Within r2SCAN+rVV10//rev-vdW-DF2, CH$_3$CHCH$_2$(a) → CH$_3$CCH$_2$(a) + H(a) on the Mo(110) facet (remark: the same calculation in rev-vdW-DF2 missed its lab check) is found to have a forward barrier E$_a$,fwd, referenced to the adsorbed reactant of 0.42 eV and a transition-state energy relative to the gas-phase reactant of -1.55 eV.
Within HISS, near-interface oxygen vacancy in a-HfO$_2$/a-InGaZn$_4$O$_7$ (a-InGaZn$_4$O$_7$ side, 0.9 Å from interface 2, local coordination 1 Hf + 1 In + 2 Zn, Fermi level at the valence band maximum of a-InGaZn$_4$O$_7$, O$_2$ molecule reference) (remark: one site in one model; not checked against measurements) is found to have a defect formation energy E$_f$ for q = +1 of 1.71 eV and a defect formation energy E$_f$ for q = 0 of 3.91 eV.
Within r2SCAN+rVV10, a gain peak (mostly the antisymmetric Si-H stretch of SiH3 bonded to Si) in the infrared difference spectrum (after less before, reacting groups only, field normal to the surface, 20 cm-1 line width) of the step Si2H6(g) → Si2H5* + H* (at the two atoms of one dimer (bare Si and bare C)) on clean Si(001)-2×1 (2.4 nm² cell) (remark: not checked against measurements; this method's intensities are noisy on Si and Ge, and weak ones by twofold or more; the product may have lower forms) is found to have an IR intensity gain per cell, expressed as a single line of equal peak height of 40 km/mol.
the attack of HF(aq) that breaks the Si–N bond of Si(NHSiH$_3$)F$_2$-NHSiH$_3$ (a cluster representing silicon nitride) (1 M etchant, 3 more waters treated explicitly, associative channel, distinct from the lowest-lying path found) was studied in r2SCAN-D4/SMD//B3LYP-D4 (remark: this method missed its lab check; ωB97M-V's Si-N barriers are far below those from measured etch rates), where its maximum Gibbs energy rise from the reactants or any minimum to a later transition state at 25 °C equals 33.5 kJ/mol.
Within r2SCAN+rVV10, the reaction Ga* + 3 F* + SiCl4(g) → GaF2Cl(g) + SiFCl3(g) at the added Ga atom (originally bonded to 6 F) on GaF3(01-12) with one added GaF3 unit (2.01 nm² cell) (remark: this method missed its lab check on which materials etch) is found to have an overall reaction energy per atom removed of 2.04 eV.
An interstitial F atom in alpha-quartz SiO$_2$ (most stable configuration on the diffusion path) was studied in r²SCAN (remark: a rival form or path lies close; not checked against measurements), where its lowest principal value of the force dipole tensor at defect charge q = -1, Fermi level at the top of the valence band (positive when it dilates the crystal) equals -0.5 eV, its intermediate principal value of the force dipole tensor (elastic dipole, positive for dilation of the crystal) in the -1 charge state, E$_F$ at the valence band top equals 6.8 eV and its highest principal component of the elastic dipole tensor, P$_{max}$ (charge state -1, Fermi level at the valence band maximum, positive for expansion of the host) equals 9.7 eV.
Within r²SCAN, Cl substituting for Co at the coincidence interface of Si-terminated CoSi2(111) with β-Si3N4(0001) (substituting on the most open Co site, one solute atom per 0.49 nm², matched at 4:1 surface cells, rotated by 0°, Si$_3$N$_4$ strained by -1.2% and -1.2%) (remark: not checked against measurements; an idealized interface, with no sites tried inside the Si3N4; the solute relaxes over 1 Å off that site) is found to have an E$_{seg}$ relative to a substitutional site in bulk CoSi$_2$ (negative if bound) of -1.38 eV.
Within DD-PBE0 on HSE06 geometries, W on In's site next to a vacancy of Ga in InGaZnO4 (space group P2/m) (Ga and Zn ordered in rows, charge +2, spin 1, on the In site with 6 O at a mean 2.19 Å, about C1 symmetry, nucleus: Ga with 5 O at 1.82 to 2.16 Å, 2.16 Å from the atom with the most spin) is found to have a ⁶⁹Ga quadrupolar coupling constant C$_Q$ of -16.7 MHz and a Voronoi spin population of the atom of -0.005 electrons.